DFT results

Task: estimate the r2SCAN+rVV10 result for Os(0001) on LaAlO3(10−10) (rhombohedral perovskite structure).
Answer: spacing 2.01 Å